Calculations on AlBP2 [P3m1, trigonal] (+1% axial strain in the [11-20] direction) with mBJ yield a theoretical smallest direct gap of 1.870 eV.

With rSCAN, we obtain for La2CaTiO6 [R-3, rhombohedral] (fixed La2PbTiO6 cell) a theoretical smallest direct gap of 3.538 eV.

Calculations on Cd2Zn4S2TeSe3 [C2, monoclinic] (fixed Mg2Zn4S2TeSe3 cell) with MN12-SX yield a theoretical smallest direct gap of 1.943 eV.

With HSE06, we obtain for rock-salt BaO [Fm-3m] (+0.5% biaxial strain in the (110) plane) a theoretical smallest direct gap of 3.338 eV, an energy relative to the unstrained cell of 0.186 meV/atom and a mean in-plane stress, positive in tension of 0.519 GPa. Experimentally, unstrained BaO (NaCl type, Fm-3m) has a smallest direct gap of 3.98 eV (single crystal, 2 K, direct gap at X point).

With HSE06, we obtain for wurtzite MgSe [P63mc] (+1.5% uniaxial strain along [11-20]) a theoretical smallest direct gap of 3.614 eV. In experiments on unstrained MgSe (zincblende, F-43m), the band gap is 4.0 eV.

With HSE06, we obtain for CsRbAgSb [Ama2, orthorhombic] ((001) biaxial strain, ε∥ = +3%, ε⊥ = 0) a theoretical smallest direct gap of 1.590 eV.

Calculations on NaAgGa2S2Te2 [C2, monoclinic] with DD-RSH-CAM yield a theoretical smallest direct gap of 2.576 eV.

With HSE06, we obtain for Si2CSn [Fmm2, orthorhombic] ((010) biaxial strain, ε∥ = +3%, ε⊥ = 0) a theoretical smallest direct gap of 0.291 eV, an energy relative to the unstrained cell of 26.48 meV/atom and a mean in-plane stress, positive in tension of 7.119 GPa.

With HSE06+D3(BJ), we obtain for Bi3SbSe2Te4 [R3m, rhombohedral] (-1.5% axial strain in the [1-100] direction) a theoretical smallest direct gap of 0.641 eV, an energy relative to the unstrained cell of 1.274 meV/atom and a uniaxial stress, positive in tension of -0.898 GPa.

With LC-ωPBE, we obtain for zinc-blende SiGe [F-43m] (+3.6% biaxial strain in the (111) plane, other dimensions held) a theoretical smallest direct gap of 6.804 eV, an energy relative to the unstrained cell of 41.69 meV/atom and a mean in-plane stress, positive in tension of 8.863 GPa.

Calculations on Hf2PtS5Se [P3m1] (+1% uniaxial strain along [1-100]) with DD-RSH-CAM yield a theoretical smallest direct gap of 2.102 eV.

Calculations on wurtzite CdSe [P63mc] (-1.5% uniaxial strain along [11-20]) with HSE06 yield a theoretical smallest direct gap of 1.522 eV. Experimentally, unstrained CdSe (hexagonal, P63mc) has a band gap of 1.7 eV.

With GW (G0W0 from r2SCAN), we obtain for TiSi2C3 [P3m1] (-1% uniaxial strain along [0001]) a theoretical smallest direct gap of 2.069 eV.

With HSE06, we obtain for BaSrAgBi [F-43m, cubic] (at 2 GPa) a theoretical smallest direct gap of 0.785 eV.

Calculations on LaCuO3 [R-3c, rhombohedral] (+2.4% axial strain in the [11-20] direction) with HSE06 (remark: doubtful: it relaxed to a cell whose proportions differ from the given one's by over 8%) yield a theoretical smallest direct gap of 0.838 eV, an energy relative to the unstrained cell of -42.41 meV/atom and a uniaxial stress, positive in tension of -0.748 GPa.

With vdW-DF-C09, we obtain for ordered HfS1.5Se0.5 [C2/m, monoclinic] a theoretical smallest direct gap of 0.845 eV.

With HSE06, we obtain for AlB2P2Sb [P3m1, trigonal] (fixed GaB2P2Sb cell) a theoretical smallest direct gap of 1.345 eV.

Calculations on BiSb3SeTe5 [Pm, monoclinic] (fixed InSb3SeTe5 cell) with HSE06+D3(BJ) yield a theoretical smallest direct gap of 0.149 eV.

With HSE06, we obtain for Cu2SnTe3 [Imm2, orthorhombic] ((010) biaxial strain, ε∥ = +3%, ε⊥ = 0) (remark: doubtful) a theoretical smallest direct gap of 0.204 eV.

Calculations on AlRhF6 [R-3, rhombohedral] (ε = +3% along [1-100], all other strain components zero) with HSE06 yield a theoretical smallest direct gap of 4.256 eV.

Calculations on CdBe3S3Se [Pmm2, orthorhombic] (+1.5% axial strain in the [100] direction) with HSE06 yield a theoretical smallest direct gap of 3.555 eV, an energy relative to the unstrained cell of 1.476 meV/atom and a uniaxial stress, positive in tension of 1.797 GPa.

With r2SCAN+D3(BJ), we obtain for Zn2SnSiP4 [I-4, tetragonal] a theoretical smallest direct gap of 1.741 eV.

With HSE06, we obtain for Pb2TiF8 [C2/m] a theoretical smallest direct gap of 4.421 eV.

With HSE12, we obtain for Ca2AsPS6 [R3] (+1% biaxial strain in the (0001) plane) a theoretical smallest direct gap of 3.854 eV.

Calculations on ordered AlAs0.8Sb0.2 [R3m, rhombohedral] with HSE06 yield a theoretical smallest direct gap of 1.548 eV.

With DD-r2SCANH, we obtain for CsRb2Ir3Te6 [Cm] a theoretical smallest direct gap of 1.789 eV.

With evGW@r2SCAN, we obtain for Ag2ZnSnS4 [I-42m] (+1.5% biaxial strain in the (001) plane) a theoretical smallest direct gap of 1.367 eV.

With DD-RSH-CAM, we obtain for cubic zinc selenide (+0.75% axial strain in the [110] direction) a theoretical smallest direct gap of 2.945 eV. Measurements on unstrained ZnSe (zincblende, F-43m) find a band gap of 2.7 eV (298 K).

With HSE06, we obtain for LaNbS4 [P2/c] a theoretical smallest direct gap of 1.909 eV.

Calculations on platinum diselenide [Fd-3m, cubic] with HSE12 yield a theoretical smallest direct gap of 1.843 eV.

Calculations on ordered Sc0.5Al0.5N [Cm, monoclinic] (fixed ScGaN2 cell) with LDA yield a theoretical smallest direct gap of 2.806 eV.

Calculations on titanium orthosilicate [I-4, tetragonal] (under biaxial strain of +1.5% in the (001) plane) with HSE06 yield a theoretical smallest direct gap of 6.026 eV.